Computed values

Hf$_{8}$C$_{4}$N (R-3m), Zr$_\text{Hf}$ (3-fold site), 1 in 16
functional: SevenNet-0 (machine-learned potential)
substitution energy: 0.16 eV

Nb4AuSiC2 (P-6m2), neutral Si vacancy, 32-atom cell
functional: HISS
electronic DOS in a window of about ±0.4 eV centered on the Fermi energy: 0.361 states/eV per atom

SrV$_{2}$O$_{6}$ (C2/m)
functional: WC
remark: doubtful
effective mass of electrons: 1.88 mₑ

Y5Ir4Ni (P4/mmm)
functional: SevenNet-0 (machine-learned potential)
lowest zone-centre optic mode frequency (negative when imaginary): 28.76 1/cm